[PBE0] Cs3Sr2PbCl9 [P-3m1] (remark: doubtful: it includes the strain energy of another functional's geometry): energy relative to the composition-weighted average of CsPbCl3 and CsSrCl3 in their Pm-3m forms = 4.118 meV atom⁻¹
[revTPSS] Mg2ZnO3 [P2_1/m], neutral O vacancy (next to 3 Mg and 3 Zn), 24 atoms per supercell, pure elements as reference (remark: doubtful: it includes the strain energy of another functional's geometry): defect formation enthalpy ΔH_f = 5.02 eV
[DFT-PBEsol] ScGe2NbO8 [I-4]: length of lattice vector a = 4.793 Å, cell length c = 10.41 Å, D_calc = 5.710 g cm⁻³, average distance from each atom to its closest neighbor = 1.830 Å, mean separation ⟨d⟩ between niobium and its 8 closest neighbors = 2.111 Å
[DFT (r2SCAN)] CSi7 [P-4m2], P substituting for C, 1 in 4: length of lattice vector a = 3.715 Å, cell length c = 10.37 Å, average bond length at the dopant site (4 nearest neighbors) = 2.388 Å, lattice volume change on a per-atom basis = 3.071 %
[DFT-PBE] Nb [Im-3m], W substituting for Nb, 1 in 32: DOS near E_F (about ±0.4 eV) = 1.342 states/eV per atom
[DFT-PBEsol] HfZrTaSe6, Bi substituting for Se (next to 2 Ta and 1 Zr) in a sheet, 1/18 substitution: length of lattice vector a = 3.604 Å, cell length b = 18.81 Å, vertical height h between the lowest and highest atoms = 3.696 Å, average bond length at the dopant site (3 nearest neighbors) = 2.957 Å, per-atom area change ΔA/A_0 = -0.373 %
[DFT-PBEsol] RuCoGeSi [P2_1], (100)-oriented surface, slab thickness = 9.2 Å: average distance from each atom to its closest neighbor = 2.321 Å, vertical distance between the film's topmost and bottommost nuclei = 8.256 Å, smallest interatomic separation = 2.266 Å
[DFT (r2SCAN)] tungsten diarsenide [C2/m], (100)-oriented surface, slab thickness = 12.0 Å (remark: doubtful: it includes the strain energy of another functional's geometry): specific surface energy = 1.21 J/m2
[DFT-PBEsol] tetragonal rutile tin dioxide, (001)-oriented surface, slab thickness = 4.8 Å: specific surface energy = 2.15 J/m2
[HSE06@PBE] Ga3As2Sb [Imm2], (010) surface, 18.5 Å film: calculated energy gap = 1.09 eV
[DFT (LDA)] Nb2AsP [Imm2], (010) surface, 3.4 Å film: ionization potential (IP) = 5.05 eV
[DFT (LDA)] molybdenum monocarbide, film with its surfaces parallel to the (10-10) planes, thickness ≈ 10 Å, P substituted for the outermost C: calculated energy gap = 0.00 eV
[DFT (r2SCAN)] AgAu7 [Fm-3m], Cu substituting for Au (next to 2 Ag and 10 Au), 1/28 substitution: DOS near E_F (about ±0.4 eV) = 0.267 states/eV per atom
[DFT-PBEsol] Sb2Se2Te [R-3m] (remark: doubtful: the gap is so narrow that the bands may be crossed or inverted): calculated energy gap = 0.09 eV
[DFT-PBE] C54 titanium disilicide [Fddd], neutral Ti vacancy, 36-atom supercell: DOS near E_F (about ±0.4 eV) = 0.410 states/eV per atom
[MACE-MPA-0 (machine-learned potential)] TiSnS3Se [P3m1], Te substituting for Se, 1/4 substitution (remark: doubtful: it includes the strain energy of another functional's geometry): substitutional energy = 0.37 eV